Sr2ScAlO5 (Ima2), hole-type charge carriers | HSE06 + SOC | S (600 K, doping 1e+18 cm⁻³) 694 μV/K | S (600 K, doping 1e+19 cm⁻³) 496 μV/K | S (600 K, doping 1e+20 cm⁻³) 301 μV/K | S (600 K, doping 1e+21 cm⁻³) 120 μV/K
AuAsTe (Pca2_1), hole-type charge carriers | HSE06 + SOC | S (600 K, doping 1e+18 cm⁻³) 630 μV/K | S (600 K, doping 1e+19 cm⁻³) 441 μV/K | S (600 K, doping 1e+20 cm⁻³) 250 μV/K | S (600 K, doping 1e+21 cm⁻³) 95 μV/K
Pt5AlP (P4/mmm), electron carriers | HSE06 + SOC | S (600 K, doping 1e+18 cm⁻³) 1 μV/K | S (600 K, doping 1e+19 cm⁻³) 1 μV/K | S (600 K, doping 1e+20 cm⁻³) 0 μV/K | S (600 K, doping 1e+21 cm⁻³) -7 μV/K
YOF (P21/c), holes | r²SCAN + SOC | S (600 K, doping 1e+18 cm⁻³) 835 μV/K | S (600 K, doping 1e+19 cm⁻³) 637 μV/K | S (600 K, doping 1e+20 cm⁻³) 438 μV/K | S (600 K, doping 1e+21 cm⁻³) 240 μV/K
Cu2GaAlO4 (P-3m1), electron carriers | r²SCAN + SOC | S (600 K, doping 1e+18 cm⁻³) -516 μV/K | S (600 K, doping 1e+19 cm⁻³) -320 μV/K | S (600 K, doping 1e+20 cm⁻³) -141 μV/K
GaGeSe (R-3m), holes | HSE06 + SOC | S (600 K, doping 1e+18 cm⁻³) 537 μV/K | S (600 K, doping 1e+19 cm⁻³) 341 μV/K | S (600 K, doping 1e+20 cm⁻³) 161 μV/K | S (600 K, doping 1e+21 cm⁻³) 56 μV/K
beta-vanadia (P2_1/m), hole-type charge carriers | r²SCAN + SOC | S (600 K, doping 1e+18 cm⁻³) 812 μV/K | S (600 K, doping 1e+19 cm⁻³) 614 μV/K | S (600 K, doping 1e+20 cm⁻³) 416 μV/K | S (600 K, doping 1e+21 cm⁻³) 225 μV/K
trirutile zinc tantalate, electron carriers | r²SCAN + SOC | S (600 K, doping 1e+18 cm⁻³) -758 μV/K | S (600 K, doping 1e+19 cm⁻³) -560 μV/K | S (600 K, doping 1e+20 cm⁻³) -361 μV/K | S (600 K, doping 1e+21 cm⁻³) -165 μV/K
Nb2Ru3Ge2 (R3m), electron carriers | r²SCAN + SOC (remark: The undoped crystal's own electrons and holes change the coefficient by 10 μV/K or more up to 10¹⁸ per cm³ at 300 K, up to 10¹⁹ at 600 K and up to 10²⁰ at 900 K, and the second set's often at heavier doping and lower temperature too. Those values hang on the gap, and on giving electrons and holes the same relaxation time. HSE06 gives these bands a gap of 0.69 eV) | S (600 K, doping 1e+18 cm⁻³) -130 μV/K | S (600 K, doping 1e+19 cm⁻³) -242 μV/K | S (600 K, doping 1e+20 cm⁻³) -160 μV/K | S (600 K, doping 1e+21 cm⁻³) -43 μV/K
Ag2SnSe2S (Cmc2_1), hole-type charge carriers | r²SCAN + SOC (remark: The undoped crystal's own electrons and holes change the coefficient by 10 μV/K or more up to 10¹⁸ per cm³ at 300 K, up to 10¹⁹ at 600 K and up to 10²⁰ at 900 K, and the second set's often at heavier doping and lower temperature too. Those values, of which some even have their sign reversed, hang on the gap, and on giving electrons and holes the same relaxation time. r2SCAN usually makes a gap too narrow. HSE06 gives these bands a gap of 0.80 eV) | S (600 K, doping 1e+18 cm⁻³) -156 μV/K | S (600 K, doping 1e+19 cm⁻³) 229 μV/K | S (600 K, doping 1e+20 cm⁻³) 292 μV/K | S (600 K, doping 1e+21 cm⁻³) 126 μV/K
Ca2MgSb2 (Cmc21), holes | HSE06 + SOC | S (600 K, doping 1e+18 cm⁻³) 460 μV/K | S (600 K, doping 1e+19 cm⁻³) 269 μV/K | S (600 K, doping 1e+20 cm⁻³) 119 μV/K
SrGeV2O8 (C2/c), electrons | r²SCAN + SOC | S (600 K, doping 1e+18 cm⁻³) -786 μV/K | S (600 K, doping 1e+19 cm⁻³) -588 μV/K | S (600 K, doping 1e+20 cm⁻³) -389 μV/K | S (600 K, doping 1e+21 cm⁻³) -189 μV/K
Ba2CaSeO6 (Fm-3m), electron carriers | r²SCAN + SOC | S (600 K, doping 1e+18 cm⁻³) -511 μV/K | S (600 K, doping 1e+19 cm⁻³) -315 μV/K | S (600 K, doping 1e+20 cm⁻³) -143 μV/K | S (600 K, doping 1e+21 cm⁻³) -84 μV/K
TiGeTe6 (C2/m), electron carriers | HSE06 + SOC | S (600 K, doping 1e+18 cm⁻³) -329 μV/K | S (600 K, doping 1e+19 cm⁻³) -395 μV/K | S (600 K, doping 1e+20 cm⁻³) -218 μV/K | S (600 K, doping 1e+21 cm⁻³) -53 μV/K
tetragonal rubidium hexabromotellurate, electron carriers | HSE06 + SOC | S (600 K, doping 1e+18 cm⁻³) -615 μV/K | S (600 K, doping 1e+19 cm⁻³) -417 μV/K | S (600 K, doping 1e+20 cm⁻³) -226 μV/K | S (600 K, doping 1e+21 cm⁻³) -69 μV/K
WCoB (Pnma), hole-type charge carriers | r²SCAN + SOC (remark: The undoped crystal's own electrons and holes change the coefficient by 10 μV/K or more up to 10²¹ per cm³ at 300 K, up to 10²¹ at 600 K and up to 10²¹ at 900 K, and the second set's often at heavier doping and lower temperature too. Those values, of which some even have their sign reversed, hang on the overlap, and on giving electrons and holes the same relaxation time. r2SCAN can close a real gap. HSE06 gives these bands no gap) | S (600 K, doping 1e+18 cm⁻³) -10 μV/K | S (600 K, doping 1e+19 cm⁻³) -10 μV/K | S (600 K, doping 1e+20 cm⁻³) -9 μV/K | S (600 K, doping 1e+21 cm⁻³) 0 μV/K